Computed values

formula	space group	system	method	remark	average electron effective mass [m0]	lab value
CuCrS2	No. 166	uniaxial [0001] strain of -3%	TPSS	-	0.67	-
Cd3Zn2S5	No. 160	uniaxial ε_[11-20] = +2%, ε⊥ = 0	DFT (PBE)	-	0.13	-
LaZrNO2	No. 24	-	DFT (PBEsol)	-	0.63	-
In5GaP6	P3m1	-	PBE+D4	-	0.07	-
Mg6CdZnSe8	C2/m	-	DFT (PBE)	-	0.23	-
Ga2AlPAs2	No. 119	-	DFT (PBEsol)	-	0.08	-
SrZrO3	No. 8	constrained to the CaZrO3 lattice	DFT (PBE)	-	1.22	-
Sc2Ge2Te5	P-3m1	-3.6% uniaxial strain along [0001]	rev-vdW-DF2	doubtful	0.52	-
GeHf2O6	No. 21	-	DFT (PBEsol)	-	0.65	-
SiGe	No. 166	-0.75% isotropic strain within the (0001) plane	optB88-vdW	doubtful	0.05	-
Pb5SnS4Se2	No. 12	-	DFT (PBE)	doubtful: the gap is so narrow that the bands may be inverted	0.13	-
KTaO3	No. 148	-	GLLB-SC	doubtful	7.05	KTaO3 (Pm-3m): electron mass = 0.5 m_e (density-of-states, degenerate n-type, Schottky barrier tunnelling)
CdZn2S3	P3m1	-0.8% biaxial strain in the (0001) plane	mBJ	-	0.28	-
Ga3Al4P2As5	Cm	-2% biaxial strain in the (010) plane	DFT (PBEsol)	-	0.33	-
B2NP	No. 8	-0.75% isotropic strain within the (001) plane	GFN1-xTB (tight binding)	doubtful	1.75	-
Ba2LaSbO6	C2/m	-	r2SCAN meta-GGA	-	0.62	-